Calculated properties

r2SCAN+rVV10 predicts that an inhibitor layer of benzotriazole (bound by benzotriazole → C6H4N3* + ½ H2) on clean (111) facet of Cu (1.48 nm² periodic slab model) (remark: this method missed its lab check on layers' densities and losses) has a reaction energy per added molecule (from 4 to 4.7 per nm²) of -0.94 eV and a reaction energy per added molecule (from 4.7 to 5.4 per nm²) of 0.37 eV.
r2SCAN+rVV10 predicts that an inhibitor layer of pyrrole (bound by pyrrole → C4H4N* + ½ H2) on bare W(110) (1.48 nm² cell) (remark: this method missed its lab check on layers' densities and losses) has a reaction energy per added molecule (from 0 to 0.7 per nm²) of -2.07 eV, a reaction energy per added molecule (from 0.7 to 1.3 per nm²) of -2.10 eV, a reaction energy per added molecule (from 1.3 to 2 per nm²) of -1.99 eV, a reaction energy per added molecule (from 2 to 2.7 per nm²) of -2.01 eV, a reaction energy per added molecule (from 2.7 to 3.4 per nm²) of -0.55 eV and a reaction energy per added molecule (from 3.4 to 4 per nm²) of -0.62 eV.
BEEF-vdW on rev-vdW-DF2 geometries gives an ordered monolayer of the phosphonic acid C18H39O3P (R-PO(OH)2 → RPO3H* + H*, R = octadecyl, H* on a surface anion) on pristine α-Al2O3(0001) (remark: not checked against measurements; a small difference, which magnifies errors; at one density or more, protons moved, so the layer isn't quite the equation's product; at one density or more, includes a rearrangement of the surface) a reaction energy per added molecule (on going from 2.56 to 3.41 per nm², negative if favourable) of -2.5 eV and a reaction energy per added molecule (on going from 3.41 to 5.11 per nm², negative if favourable) of -2.2 eV.
r2SCAN+rVV10 gives an inhibitor layer of bis(dimethylamino)dimethylsilane (bound by SiMe2(NMe2)2 + H* → SiC4H12N* + C2H7N) on methylated a-SiO2 (SiOCH model) with 2.8 Si-CH3 and 1.4 OH per nm² (1.45 nm² periodic slab model) (remark: this method missed its lab check on layers' densities and losses; another form might fill its gaps; one patch of a glass that a learned potential made; the slab may have a lower form) a reaction energy per added molecule (from 0 to 0.7 per nm²) of -1.12 eV and a reaction energy per added molecule (from 0.7 to 1.4 per nm²) of 0.23 eV.
BEEF-vdW on rev-vdW-DF2 geometries predicts that an ordered monolayer of the thiol C11H24OS (R-SH → RS* + H*, R = 11-hydroxyundecyl, H* on a surface anion) on bare (-111) surface of the monoclinic polymorph of HfO2 (remark: not checked against measurements; a small difference, which magnifies errors; at one density or more, protons moved, so the layer isn't quite the equation's product) has a reaction energy per added molecule (on going from 2.29 to 4.58 per nm², negative if favourable) of -0.8 eV.
r2SCAN+rVV10 predicts that an inhibitor layer of butanal (bound by butanal → C4H7O* + ½ H2) on clean (0001) facet of Ru (1.57 nm² periodic slab model) (remark: this method missed its lab check on layers' densities and losses) has a reaction energy per added molecule (from 3.8 to 4.4 per nm²) of 0.04 eV.
r2SCAN+rVV10 on rev-vdW-DF2 geometries gives an ordered monolayer of the phosphonic acid C18H39O3P (R-PO(OH)2 → RPO3H* + H*, R = octadecyl, H* on a surface anion) on bare monoclinic WO3(001) (remark: not checked against measurements; a small difference, which magnifies errors; at one density or more, protons moved, so the layer isn't quite the equation's product) a reaction energy per added molecule (on going from 1.84 to 3.69 per nm², negative if favourable) of -3.5 eV.
r2SCAN+rVV10 predicts that an inhibitor layer of HCOOH (bound by HCOOH → CHO2* + ½ H2) on clean (110) facet of Mo (1.54 nm² periodic slab model) (remark: this method missed its lab check on layers' densities and losses) has a reaction energy per added molecule (from 5.2 to 6.5 per nm²) of -2.05 eV.